DFT results

crystal	symmetry	case	functional	remark	result
HfSTe	#10	sheet, 1L nanosheet	PET-MAD-S 1.6+D3(BJ) (machine-learned potential)	-	cleavage energy Ecl 0.38 J/m2
CuAg₂InTiSe₄	#111	-	M06-SX	-	CBM effective mass 0.68 m_0
Zr₂Ir₃PtSi₄	#21	Ti replacing Zr (Ti_Zr), on 1 of 6 sublattice sites	PET-OMat-S (machine-learned potential)	-	energy of substitution 1.13 eV
Ag₂CrGaF₈	#65	-	PBEsol	-	Debye temperature from elastic wave velocities 211.8 K
WRh₃	#12	neutral vacant Rh site (Va_Rh) (site 2 of 3), supercell of 32 atoms, under rhodium-rich conditions	PBEsol	-	E_form 2.99 eV
Ga₃PAsSb	#156	Se replacing P (Se_P) (site 1 of 2), on 1 of 8 sublattice sites	r²SCAN	doubtful	energy of substitution 0.19 eV
(010)-oriented Cs₂PdS₂ surface	#71	thickness t = 18.4 Å	HSE06	-	surface energy γ 0.45 J/m2
Au₃Ag₆In₂	-	(001) film, ca. 10 Å thick, in the ordered crystal's own setting, outermost Ag sites occupied by Bi	HSE06	doubtful	density of states within about 0.2 eV of the Fermi energy 0.229 states/eV per atom
ordered Bi₄Te₁.₅Se₀.₅S	#6	-	r2SCAN+D3(BJ)	-	volume per atom 32.1 Å³/atom
Ti6Al2O	P-3m1	(0001) surface, 18.5 Å film	GAM	-	computed bandgap energy 0.00 eV
Ti₂WIn	#123	neutral vacant In site (Va_In), supercell size: 32 atoms	PBEsol	-	density of states within about 0.4 eV of the Fermi energy 0.746 states/eV per atom
CaMg₆Y₂	#162	neutral native Mg interstitial (Mgᵢ), supercell size: 54 atoms	PBEsol	-	density of states within about 0.4 eV of the Fermi energy 0.812 states/eV per atom
TaSn₃S₂Se₆	#156	neutral S on the Se site (S_Se) (site 5 of 6), supercell size: 36 atoms	SCAN+rVV10	-	density of states within about 0.4 eV of the Fermi energy 0.205 states/eV per atom
(010)-oriented Co₃Si surface	#63	thickness t = 11.0 Å	HSE06	doubtful: the cells may be in different spin or electronic states, so their differences needn't come from the stated change	E_vac − EF 4.36 eV
YScCSe	#186	-	r²SCAN	-	a 3.642 Å; c 12.77 Å; density 5.090 g/cm3; mean nearest-neighbor separation 2.528 Å; shortest interatomic contact 2.425 Å
FePt₄	#87	-	EAM (force field)	-	volume per atom 14.1 Å³/atom
(100)-oriented TiRuAgAl surface	#119	thickness t = 7.5 Å	PBEsol	-	E_vac − EF 4.25 eV
(0001)-oriented Rh₂Pt surface	#164	thickness t = 6.6 Å	optB86b-vdW	-	E_vac − EF 5.36 eV
ZrPd2Cu	Pmmn	Ta substituting for Zr, 1 in 8	PBEsol	-	density of states within about 0.4 eV of the Fermi energy 0.426 states/eV per atom
MoPtNi2	Pnma	Al substituting for Pt, 1 in 8	vdW-DF2	doubtful: it includes the strain energy of another functional's geometry	energy of substitution -0.19 eV
InCrS₃	-	P replacing S (P_S) (next to 1 Cr and 2 In) in a sheet, on 1 of 12 sublattice sites	HSEsol	-	computed largest Eg near the Fermi energy 0.662 eV; net μ_spin per cell 11 μB; maximum site-projected spin moment 3.097 μB
ordered SrPtSb₀.₅As₁.₅	#38	-	r²SCAN	-	density 8.065 g/cm3; mean nearest-neighbor separation 2.738 Å; a 4.701 Å; b lattice parameter 4.602 Å; c 17.36 Å; mean bond length at the As site for 3-fold coordination 2.588 Å
(110)-oriented ScRhCoIn surface	#216	thickness t = 4.4 Å	HSE06	-	E_vac − EF 3.85 eV
ordered BaMg₂Sb₀.₅As₀.₅Bi	#8	-	PBEsol	doubtful	CBM effective mass 0.32 m_0